DFT results

At the r²SCAN level, the barium calcium silicide BaCa4Si3 (P4/mmm) shows an unscreened Drude plasma energy of 1.53 eV, a smallest eigenvalue of the unscreened plasma frequency tensor of 0.90 eV, a lowest plasmon energy ħω_pl of 11.80 eV, a percentage of solar radiation absorbed by an opaque slab of 64 %, a luminous transmittance of a 10 nm thick film of 34 % and a hyperbolic window width of 0.00 eV.
At the r²SCAN level, La2Ni4Cu5 (Fmmm) shows an unscreened Drude plasma energy of 3.25 eV, a smallest eigenvalue of the unscreened plasma frequency tensor of 2.87 eV, a lowest plasmon energy ħω_pl of 10.34 eV, a negative of the ratio of the real to the imaginary part of the permittivity at 633 nm of 0.38, a percentage of solar radiation absorbed by an opaque slab of 37 % and a luminous transmittance of a 10 nm thick film of 26 %.